Calculated properties

When Te in P4/mmm is calculated with PBE+D3(BJ), the density of states within about 0.4 eV of the Fermi energy is 0.578 states/eV per atom.

We ran PBE+D3(BJ) on ordered Ti₀.₅Zr₀.₅Se₁.₅Te₀.₅ in P2₁/m, #11 and found that its density of states within about 0.4 eV of the Fermi energy is 0.320 states/eV per atom.

When ordered W₀.₅Mo₀.₅Si₂ in Cmme, #67 is calculated with r2SCAN, the density of states within about 0.4 eV of the Fermi energy is 0.089 states/eV per atom.

We ran PBEsol on ZrTi₅N₆ in C2/m, #12 (uniaxial strain ε = -1.2% along [010]) and found that its density of states within about 0.4 eV of the Fermi energy is 0.392 states/eV per atom, its E_strain is 1.902 meV atom⁻¹ and its σ (uniaxial, tension positive) is -5.371 GPa.